DFT results

At the LAK on r2SCAN geometries level, an O atom (bonded to 4 Zn; 3.70 Å from the defect) at interstitial H (charge -1; as a hydroxyl; nearest metals Zn at 2.3 Å, Zn at 2.4 Å, Zn at 2.5 Å, Zn at 2.6 Å and In at 2.8 Å) in amorphous In-Ga-Zn oxide (In:Ga:Zn = 2:1:3) (remark: such values missed their lab check; a learned potential made the glass; metals trap two of the electrons, and in HSE06 such forms are almost never as stable as charge +1; includes a lasting rearrangement of the glass) shows a nuclear quadrupole coupling constant C_Q of ¹⁷O of 2.21 MHz.
At the harmonic transition-state theory on optB88-vdW//rev-vdW-DF2 level, the reaction NbI5* → NbI4* + I* on Si-terminated NbSi2(10-12) precovered with 9.8 H per nm² (1.53 nm² cell) (remark: the same calculation in rev-vdW-DF2 missed its lab check on clean surfaces' barriers; the surface itself rearranges; the layer rearranges into a higher form than its reference, and a lower one may exist; any barrier to entering the layer is left out; may be too fast, as any rise to the separated fragments isn't counted) shows a log10(s_r) at 300 °C, with s_r the reactive sticking coefficient without blocking by the layer of 0.0.
According to PBEsol ΔSCF on r2SCAN+rVV10 geometries, an O atom (bonded to C and Ti; one of 2 alike) of intact adsorbed Ti(OMe)4 on clean Cu(111) (coverage 1.14 per nm²) (remark: not checked against measurements; the hole is probably overscreened in this small cell; a charge-transfer final state, so the main line may lie higher) has a core-level O 1s binding-energy shift (relative to O bonded to C and Ti in gaseous Ti(OMe)4, after adding the adsorbate-free surface's work function) of -0.34 eV.
According to HSE06 on r2SCAN geometries, an O atom (bonded to 1 In and 3 Zn at 1.91 to 2.22 Å) in amorphous In-Zn-O with In:Zn = 1:2 (defect-free, quenched sample 5) (remark: such values missed their lab check; a learned potential made the glass) has a nuclear quadrupole coupling constant C_Q of ¹⁷O of 2.09 MHz.